Computed values

Si2GeN4 (010) surface [P2_1/m], 7.4 Å thick by revPBE (remark: doubtful: it includes the strain energy of another functional's geometry) -> surface energy 2.24 J/m2
CdGeI6 [P312], atomically thin sheet, 1L by PBE+D3(BJ) -> ionization potential 6.05 eV
In3GaAlP5 (11-20) surface [R3m], 4.0 Å thick by SevenNet-0 (machine-learned potential) -> surface energy 0.49 J/m2
TiNbSi4 (010) surface [P2_1/m], 7.1 Å thick by r2SCAN+rVV10 -> density of states within about 0.2 eV of the Fermi level 0.376 states/eV per atom